Calculated properties

crystal, symmetry, case, theory, result
Bi1 Sb1 Se3, #160, at 4 GPa, DFT-r2SCAN, lattice constant a 4.024 Å; lattice constant c 26.83 Å; density 7.515 g/cm³; mean distance to the nearest neighbour 2.820 Å; shortest distance from Se to its first shell of neighbours 2.790 Å; longest distance from Se to its first shell of neighbours 3.004 Å
Ge3Si3N8, Pm, -1.2% biaxial strain in the (100) plane, DFT-PBE, lattice constant a 7.942 Å; lattice constant b 2.989 Å; lattice constant c 7.809 Å; density 4.244 g/cm³; mean distance to the nearest neighbour 1.772 Å; shortest distance from Si to its first shell of neighbours 1.739 Å
cadmium cobalt selenide Cd4CoSe5, #160, at 2 GPa, DFT-PBEsol, lattice constant a 4.127 Å; lattice constant c 51.57 Å; density 5.916 g/cm³; mean distance to the nearest neighbour 2.517 Å; mean distance from the Co site to its 4 nearest neighbours 2.402 Å
C1 Hf4 N2, #67, +1.6% (001) biaxial strain, DFT-PBEsol, lattice constant a 6.492 Å; lattice constant b 9.239 Å; lattice constant c 6.304 Å; density 13.25 g/cm³; mean distance to the nearest neighbour 2.231 Å; shortest distance from C to its first shell of neighbours 2.262 Å
Al2 N1 P1, #156, +2% (0001) biaxial strain, DFT-r2SCAN, lattice constant a 3.532 Å; lattice constant c 5.699 Å; density 2.668 g/cm³; mean distance to the nearest neighbour 2.034 Å; shortest distance from N to its first shell of neighbours 1.891 Å; longest distance from N to its first shell of neighbours 2.093 Å
Cr2 Mn2 O9 Sb2, #165, -, PBE+U, lattice constant a 5.416 Å; lattice constant c 14.11 Å
C1 S1 Ta2, #166, -1.2% (10-10) biaxial strain, DFT-PBEsol, lattice constant a 3.247 Å; lattice constant c 17.64 Å; density 12.70 g/cm³; mean distance to the nearest neighbour 2.272 Å; shortest distance from C to its first shell of neighbours 2.157 Å; longest distance from C to its first shell of neighbours 2.173 Å
tin molybdenum sulfide SnMoS4, #156, at 4 GPa, rev-vdW-DF2, lattice constant a 3.423 Å; lattice constant c 11.12 Å; density 5.047 g/cm³; mean distance to the nearest neighbour 2.482 Å
magnesium zinc oxide MgZn5O6, #156, -1% (0001) biaxial strain, DFT-PBEsol, lattice constant a 3.214 Å; lattice constant c 15.75 Å; density 5.270 g/cm³; mean distance to the nearest neighbour 1.966 Å; shortest distance from O to its first shell of neighbours 1.952 Å; longest distance from O to its first shell of neighbours 1.977 Å
MgAlCH, #123, -, DFT-PBEsol, lattice constant a 3.022 Å; lattice constant c 4.325 Å; density 2.704 g/cm³; mean distance to the nearest neighbour 2.137 Å
Na2Mn2AsSb, P4mm, +2.4% uniaxial strain along [110], DFT-PBEsol, lattice constant a 4.205 Å; lattice constant c 7.192 Å; density 4.604 g/cm³; mean distance to the nearest neighbour 2.735 Å; shortest distance from Na to its first shell of neighbours 3.098 Å; longest distance from Na to its first shell of neighbours 3.689 Å
Ti3V3C2N4, C2/m, -1.2% biaxial strain in the (001) plane, DFT-PBE, lattice constant a 9.785 Å; lattice constant b 2.940 Å; lattice constant c 8.401 Å; density 5.678 g/cm³; mean distance to the nearest neighbour 2.038 Å; shortest distance from Ti to its first shell of neighbours 2.058 Å